Simulation summary

an adlayer of atomic C on Si-terminated MnP-type RhSi(011) (axes b < a < c), 1.58 nm² cell by rev-vdW-DF2 (remark: not checked against measurements; the surface itself rearranges; lies above a mixture of thinner and denser layers in rev-vdW-DF2) -> mean formation energy per adsorbate (5.1 per nm², against CH4(g) and H2(g)) 2.98 eV, mean formation energy per adsorbate (7.6 per nm², against CH4(g) and H2(g)) 3.00 eV
atomic carbon adsorbed as a layer on Hf/N-terminated HfN(100), slab area 1.03 × 10⁻¹⁴ cm² per cell by r2SCAN+rVV10//rev-vdW-DF2 (remark: not checked against measurements; the surface itself rearranges; the program warned about an electronic state) -> mean formation energy per adsorbate (7.8 per nm², against CH4(g) and H2(g)) 2.91 eV, mean formation energy per adsorbate (9.7 per nm², against CH4(g) and H2(g)) 3.14 eV
SiH adsorbed on Ru(10-15), slab area 1.35 × 10⁻¹⁴ cm² per cell by optB88-vdW//rev-vdW-DF2 (remark: a forced packing, past saturation) -> mean formation energy per adsorbate (17.7 per nm², against SiH4(g) and H2(g)) -0.79 eV
N(CH3)2/Ti5Si3(0001), Si/Ti-terminated surface, slab area 1.44 × 10⁻¹⁴ cm² per cell by rev-vdW-DF2 (remark: not checked against measurements) -> mean formation energy per adsorbate (4.2 per nm², against CH4(g), NH3(g) and H2(g)) 0.67 eV
an adlayer of CHC on Si-terminated C49-TiSi2(021) (axes a < c < b), 1.36 nm² cell by RPBE//rev-vdW-DF2 (remark: not checked against measurements; the surface itself rearranges) -> mean formation energy per adsorbate (15.5 per nm², against CH4(g) and H2(g)) 4.39 eV
CH3O-covered Al-terminated θ-CuAl2(001), slab area 1.46 × 10⁻¹⁴ cm² per cell by r2SCAN+rVV10//rev-vdW-DF2 (remark: not checked against measurements; the surface itself rearranges; may be far too high, as forms that rebuild the surface were set aside) -> mean formation energy per adsorbate (9.6 per nm², against CH4(g), H2O(g) and H2(g)) -0.21 eV, mean formation energy per adsorbate (10.9 per nm², against CH4(g), H2O(g) and H2(g)) -0.07 eV
an adlayer of CH3O on Mo(321), 1.11 nm² cell by optB88-vdW//rev-vdW-DF2 -> mean formation energy per adsorbate (0.9 per nm², against CH4(g), H2O(g) and H2(g)) -0.92 eV, mean formation energy per adsorbate (3.6 per nm², against CH4(g), H2O(g) and H2(g)) -0.91 eV, mean formation energy per adsorbate (5.4 per nm², against CH4(g), H2O(g) and H2(g)) -0.87 eV, mean formation energy per adsorbate (8.1 per nm², against CH4(g), H2O(g) and H2(g)) -0.67 eV, mean formation energy per adsorbate (9.0 per nm², against CH4(g), H2O(g) and H2(g)) -0.56 eV, mean formation energy per adsorbate (10.8 per nm², against CH4(g), H2O(g) and H2(g)) -0.29 eV
atomic fluorine adsorbed as a layer on Ni/Si-terminated NiSi(111), slab area 1.16 × 10⁻¹⁴ cm² per cell by rev-vdW-DF2 (remark: not checked against measurements; the surface itself rearranges; at best metastable in rev-vdW-DF2; may be far too high, as forms that rebuild the surface were set aside) -> mean formation energy per adsorbate (14.7 per nm², against F2(g)) -3.60 eV
an adlayer of acac on Si-terminated PtSi(011) (axes b < a < c), 1.58 nm² cell, acac: acetylacetonate by r2SCAN+rVV10//rev-vdW-DF2 (remark: not checked against measurements; the surface itself rearranges; a forced packing, past saturation; may be too high, as it was run without spin) -> mean formation energy per adsorbate (5.1 per nm², against CH4(g), H2O(g) and H2(g)) 5.00 eV
C-covered Rh(111) surface (atomic C adlayer), slab area 1.01 × 10⁻¹⁴ cm² per cell by RPBE//rev-vdW-DF2 -> mean formation energy per adsorbate (11.9 per nm², against CH4(g) and H2(g)) 2.85 eV
adlayer of TaCp on Al-terminated Al3Ta(110), slab area 1.4 × 10⁻¹⁴ cm² per cell by optB88-vdW//rev-vdW-DF2 (remark: not checked against measurements; a forced packing, past saturation) -> mean formation energy per adsorbate (5.0 per nm², against Ta(s), CH4(g) and H2(g)) 5.97 eV
an adlayer of atomic Br on Si-terminated TiSi(210) (axes b < c < a), 0.97 nm² cell by RPBE//rev-vdW-DF2 (remark: not checked against measurements; at best metastable in rev-vdW-DF2; may be far too high, as forms that rebuild the surface were set aside) -> mean formation energy per adsorbate (12.3 per nm², against Br2(g)) -0.34 eV
ethylcyclopentadienyl adsorbates on nickel (111), slab area 0.85 × 10⁻¹⁴ cm² per cell by rev-vdW-DF2 (remark: not checked against measurements; a forced packing, past saturation) -> mean formation energy per adsorbate (4.7 per nm², against CH4(g) and H2(g)) 6.71 eV
layer of adsorbed CHC on Mo/Si-terminated tetragonal MoSi2(110), slab area 1.25 × 10⁻¹⁴ cm² per cell by optB88-vdW//rev-vdW-DF2 (remark: not checked against measurements) -> mean formation energy per adsorbate (0.8 per nm², against CH4(g) and H2(g)) 2.74 eV, mean formation energy per adsorbate (3.2 per nm², against CH4(g) and H2(g)) 2.99 eV
an adlayer of SiCl on W(110), 1.14 nm² cell by RPBE//rev-vdW-DF2 (remark: a forced packing, past saturation) -> mean formation energy per adsorbate (12.3 per nm², against SiH4(g), HCl(g) and H2(g)) -0.72 eV, mean formation energy per adsorbate (14.1 per nm², against SiH4(g), HCl(g) and H2(g)) 0.10 eV
CH3O adsorbed on Ni-terminated δ-Ni2Si(100) (axes b < a < c), slab area 1.05 × 10⁻¹⁴ cm² per cell by rev-vdW-DF2 (remark: not checked against measurements; the surface itself rearranges; at best metastable in rev-vdW-DF2) -> mean formation energy per adsorbate (11.5 per nm², against CH4(g), H2O(g) and H2(g)) 1.12 eV
N overlayer of adatoms on Al-terminated RuAl(100), slab area 1.07 × 10⁻¹⁴ cm² per cell by RPBE//rev-vdW-DF2 (remark: not checked against measurements; lies above a mixture of thinner and denser layers in rev-vdW-DF2) -> mean formation energy per adsorbate (3.7 per nm², against N2(g)) -0.21 eV, mean formation energy per adsorbate (5.6 per nm², against N2(g)) -0.18 eV, mean formation energy per adsorbate (7.4 per nm², against N2(g)) -0.22 eV, mean formation energy per adsorbate (9.3 per nm², against N2(g)) -0.24 eV
CHC adsorbed on Ir(111), slab area 1.03 × 10⁻¹⁴ cm² per cell by r2SCAN+rVV10//rev-vdW-DF2 (remark: the surface itself rearranges) -> mean formation energy per adsorbate (4.8 per nm², against CH4(g) and H2(g)) 2.91 eV, mean formation energy per adsorbate (5.8 per nm², against CH4(g) and H2(g)) 3.02 eV, mean formation energy per adsorbate (6.8 per nm², against CH4(g) and H2(g)) 3.22 eV, mean formation energy per adsorbate (8.7 per nm², against CH4(g) and H2(g)) 3.57 eV
adlayer of Cp on N-terminated ε-TaN(10-11), slab area 1.96 × 10⁻¹⁴ cm² per cell by rev-vdW-DF2 (remark: not checked against measurements) -> mean formation energy per adsorbate (3.6 per nm², against CH4(g) and H2(g)) 4.03 eV
an adlayer of Cp on Al/Ir-terminated IrAl(110), 1.79 nm² cell by r2SCAN+rVV10//rev-vdW-DF2 (remark: not checked against measurements; lies above a mixture of thinner and denser layers in rev-vdW-DF2) -> mean formation energy per adsorbate (3.4 per nm², against CH4(g) and H2(g)) 5.56 eV
NH adsorbed on Co(0001), slab area 0.85 × 10⁻¹⁴ cm² per cell by r2SCAN+rVV10//rev-vdW-DF2 (remark: not checked against measurements; lies above a mixture of thinner and denser layers in rev-vdW-DF2; its magnetic state may differ from rev-vdW-DF2's) -> mean formation energy per adsorbate (10.6 per nm², against NH3(g) and H2(g)) 0.15 eV
an adlayer of atomic I on Sc/Si-terminated ScSi(010) (axes c < a < b), 1.16 nm² cell by rev-vdW-DF2 (remark: not checked against measurements; at best metastable in rev-vdW-DF2; a forced packing, past saturation; the program warned about an electronic state) -> mean formation energy per adsorbate (7.7 per nm², against I2(g)) -1.84 eV
an adlayer of SiH on Co/Si-terminated CoSi(100), 1.17 nm² cell by r2SCAN+rVV10//rev-vdW-DF2 (remark: not checked against measurements; the slab's lower magnetic state isn't used) -> mean formation energy per adsorbate (0.9 per nm², against SiH4(g) and H2(g)) -0.50 eV, mean formation energy per adsorbate (2.6 per nm², against SiH4(g) and H2(g)) -0.79 eV, mean formation energy per adsorbate (5.1 per nm², against SiH4(g) and H2(g)) -0.79 eV, mean formation energy per adsorbate (7.7 per nm², against SiH4(g) and H2(g)) -0.77 eV, mean formation energy per adsorbate (10.2 per nm², against SiH4(g) and H2(g)) -0.71 eV, mean formation energy per adsorbate (12.8 per nm², against SiH4(g) and H2(g)) -0.52 eV
an adlayer of TiCp on Al-terminated γ-TiAl(110), 1.37 nm² cell by optB88-vdW//rev-vdW-DF2 (remark: not checked against measurements) -> mean formation energy per adsorbate (0.7 per nm², against Ti(s), CH4(g) and H2(g)) 3.73 eV, mean formation energy per adsorbate (2.2 per nm², against Ti(s), CH4(g) and H2(g)) 3.69 eV, mean formation energy per adsorbate (2.9 per nm², against Ti(s), CH4(g) and H2(g)) 3.66 eV, mean formation energy per adsorbate (3.7 per nm², against Ti(s), CH4(g) and H2(g)) 4.06 eV, mean formation energy per adsorbate (4.4 per nm², against Ti(s), CH4(g) and H2(g)) 4.40 eV